Ni(tmeda)Cl2 adsorbed on Ni/Si-terminated NiSi(010) (axes b < a < c), tmeda: tetramethylethylenediamine | optB88-vdW//rev-vdW-DF2 (remark: the same calculation in rev-vdW-DF2 missed its lab check on binding energies; some starts fell apart, so it may be short-lived) | harmonic Gibbs free energy of adsorption at 10 Pa and 200 °C -1.66 eV | harmonic Gibbs free energy of adsorption at 10 Pa and 300 °C -1.38 eV | harmonic Gibbs free energy of adsorption at 10 Pa and 400 °C -1.11 eV
Ru(dmbd)(CO)3 adsorbed on Ru(0001), dmbd: 2,3-dimethylbutadiene | rev-vdW-DF2 (remark: this method missed its lab check on binding energies; a ligand is bound by another atom than usual; some starts fell apart, so it may be short-lived) | harmonic Gibbs free energy of adsorption at 10 Pa and 200 °C -2.23 eV | harmonic Gibbs free energy of adsorption at 10 Pa and 300 °C -1.90 eV | harmonic Gibbs free energy of adsorption at 10 Pa and 400 °C -1.57 eV
HCHO adsorbed on Ru/Si-terminated CsCl-type RuSi(110) | r2SCAN+rVV10//rev-vdW-DF2 (remark: the same calculation in rev-vdW-DF2 missed its lab check on binding energies) | harmonic Gibbs free energy of adsorption at 10 Pa and 200 °C 0.26 eV | harmonic Gibbs free energy of adsorption at 10 Pa and 300 °C 0.52 eV | harmonic Gibbs free energy of adsorption at 10 Pa and 400 °C 0.77 eV
N2 adsorbed on Si-terminated tetragonal MoSi2(112) | optB88-vdW//rev-vdW-DF2 (remark: the same calculation in rev-vdW-DF2 missed its lab check on binding energies) | harmonic Gibbs free energy of adsorption at 10 Pa and 200 °C 0.71 eV | harmonic Gibbs free energy of adsorption at 10 Pa and 300 °C 0.88 eV | harmonic Gibbs free energy of adsorption at 10 Pa and 400 °C 1.05 eV
adsorbed MoCl4 on Mo(321) | RPBE//rev-vdW-DF2 (remark: the same calculation in rev-vdW-DF2 missed its lab check on binding energies; some starts fell apart, so it may be short-lived) | harmonic Gibbs free energy of adsorption at 10 Pa and 200 °C -2.45 eV | harmonic Gibbs free energy of adsorption at 10 Pa and 300 °C -2.17 eV | harmonic Gibbs free energy of adsorption at 10 Pa and 400 °C -1.89 eV
SiH2I2* on Si-terminated t-WSi2(112) | rev-vdW-DF2 (remark: this method missed its lab check on binding energies) | harmonic Gibbs free energy of adsorption at 10 Pa and 200 °C 0.66 eV | harmonic Gibbs free energy of adsorption at 10 Pa and 300 °C 0.91 eV | harmonic Gibbs free energy of adsorption at 10 Pa and 400 °C 1.17 eV
SiClI3 adsorbed on Si-terminated Mo3Si(110) | optB88-vdW//rev-vdW-DF2 (remark: the same calculation in rev-vdW-DF2 missed its lab check on binding energies; some starts fell apart, so it may be short-lived) | harmonic Gibbs free energy of adsorption at 10 Pa and 200 °C -1.07 eV | harmonic Gibbs free energy of adsorption at 10 Pa and 300 °C -0.80 eV | harmonic Gibbs free energy of adsorption at 10 Pa and 400 °C -0.53 eV
CH2C(OH)CHCO adsorbed on Ni(111) | r2SCAN+rVV10//rev-vdW-DF2 (remark: the same calculation in rev-vdW-DF2 missed its lab check on binding energies) | harmonic Gibbs free energy of adsorption at 10 Pa and 200 °C -1.34 eV | harmonic Gibbs free energy of adsorption at 10 Pa and 300 °C -1.03 eV | harmonic Gibbs free energy of adsorption at 10 Pa and 400 °C -0.73 eV